the reaction BH3* → BH2* + H* on Ir(211) precovered with 1.6 hfac per nm², 1.82 nm² cell, hfac: hexafluoroacetylacetonate; harmonic transition-state theory on rev-vdW-DF2 (remark: this method missed its lab check on clean surfaces' barriers; an adsorbed state may be short-lived; no saddle, as the path falls straight to the products; may be too fast, as any rise to the separated fragments isn't counted; a reactant or product has no intact minimum; further bonds break past the saddle); log10 of the reverse rate constant in s⁻¹ at 300 °C, per site at unit coverages 11.9
the reaction SiH2I2* → SiH2I* + I* on Ni/Si-terminated NiSi(111) precovered with 1.9 Me-amd per nm², 1.54 nm² cell, Me-amd: N,N'-dimethylacetamidinate; harmonic transition-state theory on rev-vdW-DF2 (remark: this method missed its lab check on clean surfaces' barriers; the layer rearranges into a higher form than its reference, and a lower one may exist; the saddle has no imaginary mode on a rigid slab; the search may have missed a lower arrangement of the layer; the barrier may be too low, as DFT didn't follow the whole path; may be too fast, as any rise to the separated fragments isn't counted); log10 of the reverse rate constant in s⁻¹ at 300 °C, per site at unit coverages 0.5
the reaction Rh(MeCp)(chd)* → Rh(cyclo[C(CH2)CHCHCHCH])(chd)* + H* on Rh(100), chd: 1,3-cyclohexadiene; harmonic transition-state theory on r2SCAN+rVV10//rev-vdW-DF2 (remark: the same calculation in rev-vdW-DF2 missed its lab check on barriers; an adsorbate's ring lies on the surface, and has nearly left its metal); log10 of the reverse rate constant in s⁻¹ at 300 °C, per site at unit coverages -19.6
SiH2I2* → SiH2I* + I* on the Ni-terminated δ-Ni2Si(100) surface (b < a < c setting) with 5.7 Cl/nm² preadsorbed, A = 1.05 nm²; harmonic transition-state theory on RPBE//rev-vdW-DF2; log10 of the reverse rate constant in s⁻¹ at 300 °C, per site at unit coverages 0.2; log10(reaction probability per collision from the gas) at 300 °C, site blocking by the layer ignored -9.3
HCOOH* → HCO* + OH* on Mo(321) precovered with 10.8 F atoms/nm², A = 1.11 nm²; harmonic transition-state theory on optB88-vdW//rev-vdW-DF2 (remark: the same calculation in rev-vdW-DF2 missed its lab check on clean surfaces' barriers; the layer rearranges into a higher form than its reference, and a lower one may exist); log10 of the reverse rate constant in s⁻¹ at 300 °C, per site at unit coverages 0.7
the reaction cyclo[CH(SiI2)CHCHCHCH]* → (Cp)* + SiI2* on Si/Ti-terminated Ti5Si3(0001); harmonic transition-state theory on rev-vdW-DF2 (remark: this method missed its lab check on barriers; the program warned about an electronic state); log10 of the reverse rate constant in s⁻¹ at 300 °C, per site at unit coverages -8.0
reaction Ru(EtCp)2* → Ru(EtCp)* + (EtCp)* on Ru(10-15); harmonic transition-state theory on RPBE//rev-vdW-DF2 (remark: an adsorbate's ring lies on the surface, and has nearly left its metal); log10 of the reverse rate constant in s⁻¹ at 300 °C, per site at unit coverages -9.2
the reaction Zr(N(CH3)2)3(Cp)* → Zr(CH3NCH2)(N(CH3)2)2(Cp)* + H* on Al-terminated D023-ZrAl3(110); harmonic transition-state theory on RPBE//rev-vdW-DF2; log10 of the reverse rate constant in s⁻¹ at 300 °C, per site at unit coverages 1.9; log10 of the reaction probability per incident gas molecule at 300 °C -22.6